First-principles data

Formula; Symmetry; Method; Result; observed
NbAg; Pmma; r2SCAN meta-GGA; "density 9.603 g/cm³; mean distance to the nearest neighbour 2.754 Å; lattice constant a 4.751 Å; lattice constant b 2.754 Å; lattice constant c 5.306 Å; mean distance from the Ag site to its 12 nearest neighbours 2.914 Å"; -
lutetium oxide (Lu2O3); P-3m1, #164; GGA-PBEsol; "density 10.86 g/cm³; mean distance to the nearest neighbour 2.192 Å; lattice constant a 3.528 Å; lattice constant c 5.645 Å; mean distance from the Lu site to its 7 nearest neighbours 2.290 Å"; Lu2O3 (Ia-3): density = 9.4 g/cm³ (powder)
MgTiS3; P4mm, #99; r2SCAN+D3(BJ); "density 2.287 g/cm³; mean distance to the nearest neighbour 2.316 Å; lattice constant a 4.687 Å; lattice constant c 5.565 Å; mean distance from the S site to its first shell of neighbours 2.421 Å"; -
In2GaSbN4; P3m1; GGA-PBEsol; "density 6.551 g/cm³; mean distance to the nearest neighbour 2.094 Å; lattice constant a 3.445 Å; lattice constant c 11.77 Å; mean distance from the Sb site to its 4 nearest neighbours 2.286 Å"; -